substitutional In on the Sn site in freestanding 1T-SnS₂ monolayer by rev-vdW-DF2 (remark: a lower bound, as the guest's own compounds aren't counted; not checked against measurements) -> defect formation energy in the neutral charge state, Sn-rich limit, elemental solid In reference 0.87 eV, defect formation energy in the neutral charge state, S-rich limit, elemental solid In reference -0.24 eV
S substituting for W in an isolated 2H-WS₂ monolayer biaxially stretched by 2% by HSE (remark: not checked against measurements) -> formation energy when neutral (from α-S and bcc W) 6.35 eV, E_f (q = 0, W-rich) 7.70 eV, E_f (q = 0, S-rich) 3.65 eV
antimony atom replacing molybdenum in a free-standing 2H-MoSe₂ monolayer by rev-vdW-DF2 (remark: not checked against measurements) -> formation energy when neutral (from solid Sb and bcc Mo) 4.65 eV
substitutional Ni on the Pt site in freestanding 1T-PtS₂ monolayer by HSE (remark: a hybrid suits the metal reservoir poorly; not checked against measurements) -> formation energy when neutral (from fcc Ni and fcc Pt) 0.90 eV
Re substituting for Mo in an isolated 2H-MoS₂ monolayer biaxially stretched by 2% by rev-vdW-DF2 (remark: depends on the cell's size; a lower bound, as the guest's own compounds aren't counted; not checked against measurements) -> E^f[D^0] at the Mo-rich limit, with hcp Re as the Re reservoir 1.76 eV, E^f[D^0] at the S-rich limit, with hcp Re as the Re reservoir -0.88 eV
freestanding monolayer h-BN with As substituted at the N site by r²SCAN+rVV10 (remark: depends on the cell's size; not checked against measurements) -> formation energy when neutral (from solid As and N2 gas) 4.95 eV
vanadium on Pt's site in free-standing monolayer 1T-PtSe2 by r²SCAN+rVV10 (remark: not checked against measurements) -> formation energy when neutral (from bcc V and fcc Pt) -0.69 eV
tin atom replacing tungsten in a free-standing 2H-WSe₂ monolayer by HSE (remark: not checked against measurements) -> formation energy when neutral (from α-Sn and bcc W) 4.57 eV
V atom occupying the molybdenum site next to adsorbed atomic hydrogen in a single 2H-MoTe₂ layer in vacuum by r²SCAN+rVV10 (remark: the same atoms are lower as another defect; a lower bound, as the guest's own compounds aren't counted; not checked against measurements) -> charge-neutral defect formation energy for molybdenum-rich growth, with vanadium from the body-centered cubic metal and hydrogen from H₂ gas 0.59 eV, charge-neutral defect formation energy for tellurium-rich growth, with vanadium from the body-centered cubic metal and hydrogen from H₂ gas -0.07 eV
substitutional Sn on the S site in freestanding 1T-HfS₂ monolayer by rev-vdW-DF2 (remark: depends on the cell's size; a carrier spreads over the cell; not checked against measurements) -> formation energy when neutral (from α-Sn and α-S) 3.62 eV
S on the Se sublattice in 2D Janus WSSe (2H, free-standing monolayer) by r²SCAN+rVV10 (remark: not checked against measurements) -> formation energy when neutral (from α-S and solid Se) -0.52 eV